First-principles data

Calculations on a neutral oxygen vacancy defect (v$_{\mathrm{O}}$) (next to 2 Ti and 1 W) in NbO$_{8}$Ti$_{2}$W in Cmmm (24-atom cell, μ$_{i}$ = μ$_{i}$(pure element)) with DFT (PBE) (remark: doubtful: it includes the strain energy of another functional's geometry) yield an energy of formation of 5.65 eV.
With DFT (PBEsol), we obtain for the (0001) surface of SnO2 in P3121 (10.4 Å film) a surface energy γ of 0.60 J/m^2.
Calculations on the CdMgSSe(11$\bar{2}$0) surface in R3m (4.2 Å thick) with HSE06@PBE yield a calculated bandgap of 3.50 eV.
With LDA+U, we obtain for Fe substituting for Ru in a sheet of RuOCl2 (under -1% of biaxial strain in its plane, 25% Fe) (remark: doubtful: the k-mesh, or the interpolation on it, may be too coarse) a work function φ of 6.45 eV.
With DFT (PBEsol), we obtain for As substituting for Ge (site 2 of 2) in Si4CGe3 in Amm2 (1 in 12) an a of 3.728 angstrom, a b-axis lattice constant of 7.480 angstrom, a cell parameter along the c axis of 10.46 angstrom, a mean dopant–neighbour distance over the 4 closest atoms of 2.372 angstrom and a per-atom volume change ΔV/V$_{0}$ of -0.215 %.
With PBEsol+D3(BJ), we obtain for Al$_{2}$As$_{3}$In in Imm2 (remark: doubtful: it includes the strain energy of another functional's geometry) a formation enthalpy of -0.26 eV per atom.
Calculations on the (110) surface of CoNi2Si6 in Immm (9.3 Å film) with DFT (PBEsol) yield a mean distance to the closest neighbouring atom of 2.286 angstrom, a slab thickness d between the centres of the outermost atoms of 7.519 angstrom and a smallest interatomic separation of 2.262 angstrom.
Calculations on arsenic incorporated on the silicon sublattice (As$_{\mathrm{Si}}$) (site 2 of 2) in Si$_{4}$TaTi$_{3}$ in Pmmm (6.25% As doping) with DFT (PBEsol) yield an electronic DOS in a window of about ±0.4 eV centered on the Fermi energy of 0.590 states/eV per atom.
With PBE+D3(BJ), we obtain for a sheet of SbScTe$_{3}$ in P2/m (layer number N = 1) a directionally averaged hole effective mass (harmonic mean) of 0.359 mₑ.
With DFT (PBEsol), we obtain for aluminum incorporated on the mercury sublattice (Al$_{\mathrm{Hg}}$) (site 3 of 3) in ordered Hg$_{0.5}$Zn$_{0.5}$S in P3m1 (1 out of 9) an a of 3.923 angstrom, a cell parameter along the c axis of 19.80 angstrom, a mean dopant–neighbour distance over the 4 closest atoms of 2.268 angstrom and a per-atom volume change ΔV/V$_{0}$ of -1.041 %.
With DFT (PBEsol), we obtain for AsBe$_{2}$K$_{2}$P in P$\bar{6}$m2 an a of 3.797 angstrom and a cell parameter along the c axis of 10.26 angstrom.
With MACE-MPA-0 (machine-learned potential), we obtain for sodium incorporated on the calcium sublattice (Na$_{\mathrm{Ca}}$) in CaPd$_{5}$ in P6/mmm ((0001)-oriented, in-plane biaxial strain of +1.6%, 1 of 6 sites doped) a substitution energy of 2.23 eV.